Calculated properties

ordered Cd₀.₅Hg₀.₅Se (space group P4̄m2) by PBEsol => volume 28.6 Å³/atom
TiCr4C5 (space group R-3m) by MS2 (remark: doubtful: it includes the strain energy of another functional's geometry) => formation energy 0.01 eV/atom